## Y2Cu2P3 in P-1
AM05 results
density of states within about 0.4 eV of the Fermi level: 0.160 states/eV per atom

## Ga₂Zn₂Y in P4/nmm, (1 0 0) facet, 6.1 Å thick film
HSE12s results
remark: doubtful: the cells may differ in a second way, such as a distortion that only some of them made, so their differences needn't come from the stated change
density of states within about 0.2 eV of the Fermi level: 0.271 states/eV per atom